First-principles data

bare (0001) surface of α-Al2O3, ordered monolayer of the sulfonic acid C6H6O3S (R-SO3H → RSO3* + H*, R = phenyl, H* on a surface anion), molecular coverage 3.41 nm⁻², 2 per periodic cell / rev-vdW-DF2 (remark: this kind of calculation missed its lab check; such changes were mostly too negative) / work function shift ΔΦ on coating (vacuum-level step, excluding band bending) -0.59 eV
conversion of surface-bound cyclo[C(CC)CHCHC(CH2)CHCH] to cyclo[C(CC)CHCHC(CH)CHCH] by O adatoms, with OH* as co-product, on Ru(0001) / rev-vdW-DF2 / C–H distance in the transition state, breaking bond 1.48 angstrom / forming H-O bond distance at the TS 1.25 angstrom / imaginary frequency of the transition state (magnitude, rigid slab) 1574 cm^-1 / q_ads(TS), net Bader charge -1.93 e / zero-point vibrational energy correction to the forward reaction barrier -0.17 eV
cubic InP in F-43m, cubic, 1/6[11-2](111) slip, glide set, p = 10×10²⁰ cm⁻³ / r2SCAN (remark: not checked against measurements) / unstable stacking fault energy γ_usf with relaxation only normal to the slip plane 925 mJ/m² / position of the unstable stacking fault as a fraction of the slip vector (normal relaxation only) 0.5 / maximum restoring stress, relaxation along the plane normal only 12.70 GPa / generalized stacking fault energy (GSFE) at the end of the slip path, relaxed only normal to the fault plane 18.4 mJ/m²
the reaction SiHOCH(CH2N(CH3)2)(CH3)* → SiOCH(CH2N(CH3)2)(CH3)* + H* on Cu(111) / optB88-vdW//rev-vdW-DF2 (remark: the same calculation in rev-vdW-DF2 missed its lab check; a lower path, on which other bonds change too, may exist) / Ea from the adsorbed reactant 0.62 eV
amorphous Si3N4 surface with 4.3 NH2 nm⁻² and 4.3 NH nm⁻², reaction N-H* + Ru(PhEt)(Et-chd) → N-Ru(Et-chd)(PhEt·H)* (Ru(PhEt)(Et-chd) = (1-ethyl-1,4-cyclohexadiene)(ethylbenzene)ruthenium) at a full inhibitor layer of acetic acid (bound by AcOH + NH2* → C2H3O2* + NH3; 4.3 per nm²), less one molecule per cell,, at a gas pressure of 10 Pa, in a 1.16 nm² simulation cell / transition-state theory on rev-vdW-DF2//r²SCAN+rVV10 (remark: not checked against measurements; a spectator ligand has slipped on or left its metal; an unconfirmed saddle; crowded by its periodic images; its edge-sharing tetrahedra may be unusually reactive; one patch of a glass that a learned potential made; the product can fall back, so it assumes a further step that takes 1 s; the slab has a lower form; with estimated vibrations) / log10 of the site-normalized net reaction rate in s⁻¹ at 150 °C, with competing channels neglected -28.2 / log10 of the site-normalized net reaction rate in s⁻¹ at 250 °C, with competing channels neglected -25.8 / log10 of the site-normalized net reaction rate in s⁻¹ at 350 °C, with competing channels neglected -24.2
the reaction CCHCHCHC* → CHCHCHC* + C* on Si/Ti-terminated C54-TiSi2(131) (axes a < b < c) / r²SCAN+rVV10//rev-vdW-DF2 (remark: the same calculation in rev-vdW-DF2 missed its lab check) / Ea from the adsorbed reactant 1.85 eV
rearranged NbH2⁺ → NbH + H⁺ (gas phase) / ωB97M-V//ωB97X-D3(BJ) (remark: not checked against measurements) / dissociation energy D_0 9.19 eV
clean Co(0001) surface, reaction [C6H5N]H* + CoCp2 → [C6H5N]Co(C5H5)* + CpH (CoCp2 = bis(cyclopentadienyl)cobalt) at a full inhibitor layer of aniline (bound by aniline → C6H6N* + ½ H2; 2.0 per nm²), supercell area of 1.47 nm² / rev-vdW-DF2//r²SCAN+rVV10 (remark: not checked against measurements; a spectator ligand has slipped on or left its metal) / TS energy relative to separated reactants 0.82 eV / energy change of reaction from isolated reactants to adsorbed products 0.67 eV
gaseous AlBr3(SMe2), name: tribromo(dimethyl sulfide)aluminium / ωB97M-V//ωB97X-D3(BJ) (remark: not checked against measurements) / ionisation energy (vertical) 10.02 eV / adiabatic ionization potential 9.39 eV / EA_ad (anion is a loosely bound fragment complex) 1.19 eV
cubic Li2MgPb in Fm-3m, cubic, at the r2SCAN equilibrium geometry / LAK + Boltzmann transport with a constant mean free path (remark: not checked against measurements) / orbital contribution to the transverse MR ratio (3-axis avg., B·λ = 100 T·nm) 1.4 % / orbital contribution to the transverse MR ratio (3-axis avg., B·λ = 1000 T·nm) 41 % / ordinary (orbital) longitudinal magnetoresistance averaged over three axes at a field–mean-free-path product of 100 T nm 0.95 % / ordinary (orbital) longitudinal magnetoresistance averaged over three axes at a field–mean-free-path product of 1000 T nm 14 %
indium gallium oxide (amorphous, 2 In per 1 Ga), O atom (bonded to 3 In and 1 Ga; 3.51 Å from the defect) at an O vacancy holding one H (charge +1; as H on metal; the missing O was bonded to 2 In and 1 Ga; nearest metals In at 2.0 Å, In at 2.1 Å, Ga at 2.8 Å, In at 3.1 Å and Ga at 3.2 Å) / r2SCAN (remark: not checked against measurements; a learned potential made the glass; includes a lasting rearrangement of the glass; without the cell's charged background, about 0.2 eV higher per unit of positive charge; with the core hole its sign may differ) / O 1s XPS binding energy shift (initial-state approximation) referenced to the mean of all O sites in the defect-free film 0.11 eV / initial-state chemical shift of the O 1s XPS binding energy from the same atom's defect-free value -0.22 eV
non-crystalline In–Ga–Zn oxide with [In]:[Ga]:[Zn] = 4:1:1, In atom (bonded to 4 O at 2.03 to 2.08 Å), defect-free, melt-quenched sample 1 / LAK on r²SCAN geometries (remark: such values missed their lab check, which had only other elements; a learned potential made the glass) / ¹¹⁵In quadrupolar coupling constant C_Q 125 MHz
Pt(111), with a quarter layer of O in fcc hollows (2×2), etch step HF(g) → F (on 1 Pt) + H (on 1 O) (HF splitting its H-F bond, starting over Pt and O), cell area 1.07 nm² / RPBE//r²SCAN+rVV10 (remark: not checked against measurements; its electronic state is in doubt) / intrinsic barrier from the adsorbed state 0.38 eV / TS energy relative to separated reactants 0.42 eV / transition-state energy relative to the final state, ETS − EFS 0.12 eV / largest cumulative energy rise between any state and a later one on the reaction pathway 0.42 eV
solid Mo(C5H12N2S)2(CO)4 (C5H12N2S has SMILES CN(C)C(=S)N(C)C), molecular crystal, space group P-1, 2 formula units per primitive cell / r²SCAN+rVV10//rev-vdW-DF2 (remark: the same calculation in rev-vdW-DF2 missed its lab check on differences between like compounds) / static-lattice sublimation energy 185.0 kJ mol⁻¹ / molar enthalpy of sublimation at T = 298 K, taken as the electronic sublimation energy minus 2RT 180.1 kJ mol⁻¹
clean NiSi(010) (Pnma setting, b the shortest axis), surface Si atom (bonded to 4 Ni and Si, and to Cl of the adsorbate; 0.1 Å above the adsorbate-free surface's top heavy atom; one of 3 alike) beside reacted InCl3 (split into In (on Ni) and 3 × Cl (on Si)), θ = 0.89 nm⁻² / PBEsol ΔSCF on r²SCAN+rVV10 geometries (remark: its lab check passed, but had no case like this; the thin slab distorts; the surface is metastable, as it has a lower form; other products may be lower) / Si 2p3/2 core-level binding energy relative to EF (calibrated against one experimental peak) 100.09 eV / Si 2p3/2 chemical shift referenced to the substrate's own Si 2p3/2 line 0.33 eV
2H-MoTe2, Bi-for-Te substitution (Bi_Te) / HSE06 (remark: not checked against measurements) / highest stable charge state 0.00 e / lowest stable charge state q -1 e
O2 as a molecular interstitial in an amorphous oxide with cation composition In:Ga = 1:1, next to a void, where at charge 0 it settles as triplet-state O2, both O atoms lacking metal bonds, Fermi level at the bottom of the conduction band, O2 gas as the reference state / HSE06 (relaxed in HSE06) (remark: a learned potential made the glass; not checked against measurements, and a related check on crystals missed; without dispersion; one site in one model) / ΔEf (charge 0) 1.20 eV / ΔEf (charge -1) 0.50 eV / ΔEf (charge -2) -0.33 eV
single Mo atom adsorbed on the H-passivated Si(100)-2×1 surface with one H per dimer atom / rev-vdW-DF2 (remark: the same calculation in r2SCAN+rVV10 missed its lab check on metal adatoms; the adatom is metastable, as it's lower once it enters or rearranges the surface; it lies within the top layers, so is no ordinary adatom) / energy of adsorption from the free atom (negative for stable adsorption) -3.341 eV
non-crystalline In–Ga–Zn oxide with [In]:[Ga]:[Zn] = 2:1:3, H on metal at interstitial H (charge -1) / r2SCAN (remark: such values missed their lab check, which had only other elements; a learned potential made the glass; some sites aren't minima in HSE06; some sites include a lasting rearrangement of the glass; most sites probably have a lower form) / mean magnitude of the ²H quadrupolar coupling constant C_Q over 8 sites 0.065 MHz / ²H quadrupole coupling e²qQ/h (C_Q), smallest magnitude among 8 sites 0.043 MHz / largest ²H NMR quadrupolar coupling magnitude C_Q in a set of 8 sites 0.091 MHz / spread (1 s.d.) in the absolute value of the nuclear quadrupole coupling constant C_Q of ²H among 8 sites 0.017 MHz
gaseous Nb(NtBu)Br3, name: tribromo(tert-butylimido)niobium / PBE0-D3(BJ)//ωB97X-D3(BJ) (remark: not checked against measurements) / ionisation energy (vertical) 9.35 eV / adiabatic ionization potential 8.97 eV / vertical electron affinity EA_v 1.32 eV / adiabatic electron affinity (AEA) 1.81 eV / vertical detachment energy of the anion 2.20 eV
Sn4P3 in R-3m, r2SCAN structure / LAK / ρ₀λ product along a (constant mean free path approximation) 18.4 ×10⁻¹⁶ Ω m² / ρλ along the c axis at constant λ 33.6 ×10⁻¹⁶ Ω m² / ρ·λ (constant-MFP model, with ρ taken as 3/Tr σ) 21.7 ×10⁻¹⁶ Ω m²
loss of H⁺ and 2 H2O from [Ti(H3SiO4)(OH)3(H2O)2] to form [TiO(H3SiO4)(OH)2]⁻ in water, ligand, in any protonation state: silicate / DLPNO-CCSD(T)/CBS//B3LYP-D4 plus ωB97M-V/SMD solvation with no outer waters and a literature proton hydration energy (remark: the same calculation in ωB97M-V/SMD missed its lab check; the method's mean absolute error on like measurements is 4.4 log units) / pK_a at 25 °C -0.5
rutile TiO2 with 1 Al_Ti and 1 H_i per 8-f.u. cell, lowest-energy configuration found, (101) film coherently strained to IrO2, space group P1, ideal rutile axes / PBEsol (remark: not checked against measurements; for one orientation of the dopants; undoped rutile TiO2 comes out much too soft; includes local shifts around the defects) / mean Ti polar displacement along the a axis 0.005 angstrom / average polar shift of Ti in the b direction 0.030 angstrom / mean Ti polar displacement ⟨uc⟩ 0.050 angstrom
MoO2(NH2)Br on Mo/N-terminated β-Mo2N(001) / rev-vdW-DF2 / intra-adsorbate N–H bond length 1.02 angstrom / maximum Mo–O bond distance in the adsorbate 1.86 angstrom
free-standing 2H-MoS2 monolayer with Cu at the Mo site / HSE06 (remark: a lower bound, as the guest's own compounds aren't counted; not checked against measurements) / energy of formation when neutral, molybdenum-rich, taking copper from its fcc crystal 6.47 eV / energy of formation when neutral, sulfur-rich, taking copper from its fcc crystal 3.55 eV
gaseous MoH(CO)⁺, quintet, cation of: carbonylhydridomolybdenum / ωB97X-D3(BJ) / harmonic wavenumber of normal mode 1 of 6 in order of increasing frequency 257 cm^-1 / harmonic wavenumber of normal mode 2 of 6 in order of increasing frequency 295 cm^-1 / harmonic wavenumber of normal mode 3 of 6 in order of increasing frequency 324 cm^-1 / harmonic wavenumber of normal mode 4 of 6 in order of increasing frequency 479 cm^-1 / harmonic wavenumber of normal mode 5 of 6 in order of increasing frequency 1986 cm^-1 / harmonic wavenumber of normal mode 6 of 6 in order of increasing frequency 2296 cm^-1
Si-terminated MnP-type NiSi(001) under a thin melt-quenched TiN layer, 45 atoms/nm² layer, mean of 2 samples, as-cut d12 = 0.59 Å from top layer to next (Ni) layer, surface cell 103 Å² / LAK + Boltzmann transport (remark: the same calculation in r2SCAN missed its lab check on pure metals; a learned potential made the layer; the bare face reconstructs in this cell; so thin a layer can crystallize, which makes the result depend on the cell) / complement of the specularity parameter, 1 - p (0 for specular scattering) 0.668 / (ρ_film − ρ0)·t/2 for a thick film with two identical surfaces, averaged over current directions 11.98 μΩ cm nm / Δρ·d per surface, thick-film limit, I ∥ [010] 16.40 μΩ cm nm / Δρ·d per surface, thick-film limit, I ∥ [100] 7.60 μΩ cm nm
c-BN, Fe interstitial (Fe_i), defect charge +2, carrier-phonon scattering not included / PBEsol (partly with r²SCAN force constants) + T-matrix and Boltzmann transport (remark: the same calculation in r2SCAN missed its lab check on dopants that give free carriers; the defect's scattering is probably a little low; from a small supercell, whose images affect the defect strongly; rough, as an atom is too loosely held to be harmonic) / lattice thermal conductivity at 300 K for a defect concentration of 1 × 10¹⁷ cm⁻³ 861 W/m-K / phonon thermal conductivity at 300 K and a defect density of 1 × 10¹⁸ cm⁻³ 808 W/m-K / phonon contribution to the thermal conductivity at 300 K with 1 × 10¹⁹ defects per cm³ 547 W/m-K / κ_latt(300 K) at a defect concentration of 1×10²⁰ cm⁻³ 165 W/m-K
Si-alloyed polar Pca2₁ ZrO2 with Si on 6.25% of cation sites, uniform switching through the tetragonal structure, (111) film, ε_biax = +1%, one quasirandom Zr30Si2O64 cell / r²SCAN+rVV10 (remark: not checked against measurements; the polar phase is strongly distorted) / ferroelectric switching barrier 27.5 meV per formula unit / ΔE between final and initial polarization states, E_final − E_initial, with dopants kept on their original sites 13.1 meV per formula unit / spontaneous polarization Ps (half the switched charge along c) 40.9 μC/cm² / spontaneous polarization along the film normal 23.6 μC/cm²
Ca atom adsorbed on Ca-terminated C15-Al2Ca(311), most stable bulk-truncated termination / RPBE (remark: not checked against measurements; this ideal face wouldn't be stable in equilibrium) / effective formation energy, measured from the perfectly stoichiometric bulk crystal at 300 °C 0.20 eV
reaction 4 IrAl(s) + Ir(acac)3(g) → 2 Al2O3(s) + 5 Ir(s) + 39/4 C(s) + 21/4 CH4(g), acac: acetylacetonate / optB88-vdW//rev-vdW-DF2 (remark: this method missed its lab check, putting depositions too far uphill) / electronic contribution to the reaction energy -18.72 eV / free energy change of the reaction at 200 °C, 1 bar of each gas -20.86 eV / free energy change of the reaction at 300 °C, 1 bar of each gas -21.21 eV / free energy change of the reaction at 400 °C, 1 bar of each gas -21.55 eV
amorphous In-Ga-Zn oxide (In:Ga:Zn = 2:2:1), O atom (bonded to 2 Ga and 1 Zn; 3.50 Å from the defect) at interstitial H (charge -1; as a hydroxyl; nearest metals Zn at 2.5 Å, In at 2.7 Å, In at 2.8 Å, Ga at 2.9 Å and Zn at 2.9 Å) / r2SCAN (remark: not checked against measurements; a learned potential made the glass; it may ionize in a larger cell; metals trap two of the electrons, and in HSE06 such forms are almost never as stable as charge +1; includes a lasting rearrangement of the glass; without the cell's charged background, about 0.2 eV higher per unit of positive charge; with the core hole its sign may differ) / O 1s XPS binding energy shift (initial-state approximation) referenced to the mean of all O sites in the defect-free film -0.23 eV / initial-state chemical shift of the O 1s XPS binding energy from the same atom's defect-free value 0.21 eV